First-principles data

Calculations on the band of the O-H stretch of weakly hydrogen-bonded OH bonded to Si (the lower in wavenumber of 2 such; one mode per cell) at the reacting site before the step O-HfI3* + H2S → O-HfI2(SH)* + HI (earlier: HfI4 binds at O-H and loses I as HI) on hydroxylated α-cristobalite SiO2(101) (single silanols, 4.9 OH/nm²) (computational cell 1.6 nm² in area) with PBEsol (remark: such values missed their lab check in r2SCAN+rVV10) yield a vibrational frequency in the harmonic approximation of 3420 1/cm.
Calculations on a gain peak (mostly the rock of CH3 bonded to N; the 2nd highest in wavenumber of 3 such) in the infrared difference spectrum (after less before, reacting groups only, field normal to the surface, 20 cm-1 line width) of the step Hf(NMe2)4 → Hf(NMe2)3* + NMe2* on Ru(0001) (clean) (computational cell 1.0 nm² in area) with r2SCAN+rVV10 (remark: such values missed their lab check in r2SCAN+rVV10; the product may have lower forms) yield a vibrational frequency in the harmonic approximation of 1200 1/cm.